{"formula": "Gd2SnS5", "sg": "Pbam", "xc": "HSE06 hybrid DFT", "calculated largest gap near E_F [eV]": 0.812, "calculated energy gap between occupied and unoccupied states [eV]": 0.812, "highest spin moment of any atom [μB]": 7.019}
{"formula": "scheelite-type barium molybdate(VI)", "expt.": "optical gap 4.3 eV (scheelite, powder, solid-state synthesis at 900 C, crystallite size 154 nm, UV-Vis absorption)", "xc": "HSEsol", "calculated largest gap near E_F [eV]": 5.684, "calculated energy gap between occupied and unoccupied states [eV]": 5.684}
{"formula": "Cu2InGaSe2Te2", "sg": "C2", "case": "As-on-Te substitution (As_Te), x_As = 12.5%", "xc": "r2SCAN+rVV10", "calculated largest gap near E_F [eV]": 0.360, "calculated energy gap between occupied and unoccupied states [eV]": 0.000}
{"formula": "Cd3ZnSTe3", "sg": "Amm2", "xc": "HSE06 hybrid DFT", "calculated largest gap near E_F [eV]": 0.848, "calculated energy gap between occupied and unoccupied states [eV]": 0.848}